DFT results

| formula | symmetry | system | method | remark | energy of substitution [eV] |
|---|---|---|---|---|---|
| rhombohedral CuGePSe | R3m | Bi_Se, 1 in every 13 substituted | r2SCAN+SOC | doubtful: it includes the strain energy of another functional's geometry | 1.9 |
| monoclinic Pb₂Sn₂HgS₅ | Cm | Br_S (site 5 of 5), 1 in every 15 substituted | DFT-LDA | doubtful: it includes the strain energy of another functional's geometry | 0.1 |
| monoclinic Ta₂MoAlN₂ | P2₁/m | Zr_Ta (site 1 of 2), 1 in every 8 substituted | MACE-MPA-0 (machine-learned potential) | - | -1.0 |
| WC-type RuB | - | Ni_Ru, 1 in every 18 substituted | DFT (PBEsol) | - | 1.3 |